DFT results

CdBrCl (Pna21), Cl vacancy | the study of a defect in DD-RSH-CAM (on r2SCAN+rVV10's structures) | depth of the defect donor level below the conduction band edge (DD-RSH-CAM functional): 0.56 eV | acceptor charge transition level (CTL) of the defect above E_V in DD-RSH-CAM: 3.93 eV | DD-RSH-CAM depth of the defect's deepest level from the nearer band edge: 0.56 eV